Computed values

ScSnSe3 in Cmc21 by r²SCAN+rVV10 -> reflectivity for light of wavelength 450 nm 33 %, reflectivity for light of wavelength 550 nm 34 %, reflectivity for light of wavelength 633 nm 34 %, reflectivity for light of wavelength 650 nm 34 %
Rh2(SO4)3 in R-3 by r2SCAN meta-GGA -> m*_DOS (electrons) 12 mₑ, conduction band effective density of states N_c at 300 K 1.1e+21 per cm³, E_CB2 − E_CB1 0.00 eV, hole effective mass m_h* 16 mₑ, density-of-states mass m_d* for holes 19 mₑ, effective density of states in the valence band at 300 K 2.1e+21 per cm³